At the LDA level, an ultrathin sheet of Ti₂Sn₃Se₁₀ (titanium tin selenide) (No. 12) (number of layers: 1) (remark: doubtful) shows a density of states within about 0.2 eV of the Fermi level of 0.244 states/eV per atom.

At the HISS+SOC level, the (110) surface of TiIrCuAl (F-43m) (8.5 Å film) shows a density of states within about 0.2 eV of the Fermi level of 0.462 states/eV per atom.

According to PBEsol, RbCuFCl₂(1 0 0) (No. 140) (10.9 Å slab) (remark: doubtful: the k-mesh, or the interpolation on it, may be too coarse) has a density of states within about 0.2 eV of the Fermi level of 0.215 states/eV per atom.

At the PBEsol level, the (0 1 0) surface plane of NbCrTe₅ (niobium chromium telluride) (No. 11) (9.3 Å slab) shows a density of states within about 0.2 eV of the Fermi level of 0.508 states/eV per atom, a spin polarisation near the Fermi level of 37.43 % and a largest spin moment on one atom of 3.027 μB.

According to HSEsol, CrB-type MnB(0 0 1) (13.2 Å slab) has a density of states within about 0.2 eV of the Fermi level of 0.223 states/eV per atom, a spin polarisation near the Fermi level of -7.24 % and a largest spin moment on one atom of 3.462 μB.

According to HSE06, a (010) thin film of Au-Ag-Sn compound AuAg₄Sn (~9 Å thick, indexed on the ordered crystal's axes, outermost Sn replaced by In) has a density of states within about 0.2 eV of the Fermi level of 0.309 states/eV per atom.

At the PBEsol level, the (110) surface of CoV (Pm-3m) (8.1 Å film) shows a density of states within about 0.2 eV of the Fermi level of 1.102 states/eV per atom, a spin polarisation near the Fermi level of 34.88 % and a largest spin moment on one atom of 1.208 μB.

According to HSE06, the Mg-Pt compound Mg₄Pt₃ (No. 166) has a density of states within about 0.2 eV of the Fermi level of 0.280 states/eV per atom.

According to LDA, the (1 1 0) surface plane of W-Rh-Pt compound WRhPt (No. 107) (7.8 Å slab) has a density of states within about 0.2 eV of the Fermi level of 0.996 states/eV per atom.

At the r²SCAN level, the (0001) surface plane of Ta-W compound Ta₅W₂ (No. 166) (13.0 Å slab) shows a density of states within about 0.2 eV of the Fermi level of 1.116 states/eV per atom.

According to PBEsol, the (0001) surface plane of Au-Cu-Ga compound Au₃Cu₃Ga (No. 176) (11.2 Å slab) has a density of states within about 0.2 eV of the Fermi level of 0.329 states/eV per atom.

At the HSE06 level, the (10-10) surface of Zr3CoAl3Sn2 (P-62m) (6.0 Å film) (remark: doubtful) shows a density of states within about 0.2 eV of the Fermi level of 0.265 states/eV per atom.

According to r²SCAN, the (110) surface of Sc5Ru4Au (P4/mmm) (9.1 Å film) has a density of states within about 0.2 eV of the Fermi level of 0.781 states/eV per atom.

According to HSE06, the (112̄0) surface plane of Hf-Pd-Al compound HfPd₄Al₃ (No. 166) (11.0 Å slab) has a density of states within about 0.2 eV of the Fermi level of 0.367 states/eV per atom.

At the r2SCAN+D3(BJ) level, a sheet of NbSnS4 (C2/m) (2 layers) shows a density of states within about 0.2 eV of the Fermi level of 0.441 states/eV per atom.

According to PBEsol, the (112̄0) surface plane of AuIn₂Sn₂Sb (gold indium tin antimonide) (No. 166) (10.7 Å slab) (remark: doubtful) has a density of states within about 0.2 eV of the Fermi level of 0.534 states/eV per atom.

At the rVV10 level, a sheet of VSnPt2Se8 (C2/m) (1 layer) shows a density of states within about 0.2 eV of the Fermi level of 0.439 states/eV per atom and a largest spin moment on one atom of 1.165 μB.

According to r²SCAN, the (100) surface of Ta5Ru (C2/m) (14.5 Å film) has a density of states within about 0.2 eV of the Fermi level of 0.878 states/eV per atom.

At the rVV10 level, a sheet of Hf3TaS2Se6 (P2/m) (1 layer) (remark: doubtful) shows a density of states within about 0.2 eV of the Fermi level of 0.400 states/eV per atom.

At the HSE06 level, the Pd-Au-Ag compound PdAu₄Ag₄ (No. 139) shows a density of states within about 0.2 eV of the Fermi level of 0.206 states/eV per atom.

According to HSE06, the (0 0 1) surface plane of Zr₂MoGe₆ (zirconium molybdenum germanide) (No. 21) (6.9 Å slab) (remark: doubtful) has a density of states within about 0.2 eV of the Fermi level of 0.458 states/eV per atom.

According to LDA, an ultrathin sheet of NiSe₂ (nickel selenide) (No. 164) (3L) has a density of states within about 0.2 eV of the Fermi level of 0.529 states/eV per atom.

According to r2SCAN+rVV10, the (0 1 0) surface plane of In-Au-Ni-Sn compound InAuNiSn (No. 12) (6.2 Å slab) has a density of states within about 0.2 eV of the Fermi level of 0.479 states/eV per atom.

At the r2SCAN+SOC level, the (10-10) surface of Au2Cu3In (P-62m) (8.5 Å film) shows a density of states within about 0.2 eV of the Fermi level of 0.330 states/eV per atom.

According to HSE06, the (0 0 1) surface plane of Ca-Pd-Bi compound Ca₃Pd₄Bi₂ (No. 12) (8.9 Å slab) has a density of states within about 0.2 eV of the Fermi level of 0.229 states/eV per atom.

At the HISS level, ordered In₀.₇₅Ga₀.₂₅Te(112̄0) (No. 166) (6.4 Å slab) shows a density of states within about 0.2 eV of the Fermi level of 0.126 states/eV per atom.

According to HSE12s, the Mg-Ag-Cu compound MgAg₂Cu (No. 225) has a density of states within about 0.2 eV of the Fermi level of 0.260 states/eV per atom and a mean Fermi velocity of 14.28 10⁵ m/s.

At the PBEsol level, the Ca-Pd-Au compound Ca₄Pd₂Au (No. 166) shows a density of states within about 0.2 eV of the Fermi level of 0.446 states/eV per atom, a shear modulus (Hill average) of 20.11 GPa, a Young's modulus (Hill average) of 52.74 GPa, an elastic constant C11 of 72.63 GPa, an elastic constant C12 of 38.54 GPa and an elastic constant C13 of 32.94 GPa.

According to HSE06, Y4CuZn2Ga (R-3m) has a density of states within about 0.2 eV of the Fermi level of 0.630 states/eV per atom.

According to SOGGA, the (0 0 1) surface plane of Au-Ag-In compound Au₅Ag₂In₃ (No. 15) (7.7 Å slab) has a density of states within about 0.2 eV of the Fermi level of 0.374 states/eV per atom.

At the r²SCAN level, the (001) surface of Rh2AsSb (P21/c) (8.7 Å film) shows a density of states within about 0.2 eV of the Fermi level of 0.620 states/eV per atom.

At the HSE06 level, a (110) thin film of La-Y-Au compound LaY₄Au₅ (thickness ≈ 10 Å) (remark: doubtful) shows a density of states within about 0.2 eV of the Fermi level of 0.732 states/eV per atom.